At the DFT (LDA) level, a Li$_{2}$TlMnBr$_{6}$(100) slab [No. 2] (15.6 Å film) (remark: doubtful: the cells may differ in a second way, such as a distortion that only some of them made, so their differences needn't come from the stated change) shows an ionization potential of 6.19 eV.

According to DFT-HSE06, a CdSn$_{4}$Se$_{5}$(100) slab [No. 87] (9.3 Å film) has an ionization potential of 4.69 eV.

According to DFT-r2SCAN, a sheet of Hf2Sn2PtSe10 [Cm] (2 layers) has an ionization potential of 5.99 eV.

At the r2SCAN+D3(BJ) level, a Cd$_{2}$HgSe$_{2}$Te(11$\bar{2}$0) slab [No. 156] (6.6 Å film) shows an ionization potential of 5.52 eV.

According to rVV10, a sheet of HfSnPtS$_{6}$ [No. 149] (2 layers) has an ionization potential of 6.65 eV.

At the HISS level, the (010) surface of Cd5S3Se2 [Imm2] (10.5 Å film) shows an ionization potential of 6.71 eV.

According to N12, substitutional selenium on the sulfur site (site 3 of 5) in a sheet of ordered Hf$_{0.6}$Ti$_{0.4}$S$_{2}$ (1 in 20) has an ionization potential of 6.04 eV.

According to vdW-DF2, the (11$\bar{2}$0) surface plane of YSeF (yttrium fluoroselenide) [No. 194] (7.9 Å film) has an ionization potential of 5.88 eV.

According to DFT-r2SCAN, a neutral tungsten-on-tellurium antisite defect in a sheet of WSTe (48-atom cell) (remark: doubtful) has an ionization potential of 5.17 eV.

At the DFT-HSE06 level, an ordered Cd$_{0.5}$Hg$_{0.5}$S(11$\bar{2}$0) slab [No. 156] (10.4 Å film) shows an ionization potential of 6.29 eV.

According to vdW-DF2, the (11$\bar{2}$0) surface plane of PbHfO$_{3}$ (lead hafnate) [No. 148] (11.3 Å film) has an ionization potential of 6.38 eV.

At the DFT-r2SCAN level, a NaCaP(110) slab [No. 216] (4.7 Å film) shows an ionization potential of 3.71 eV.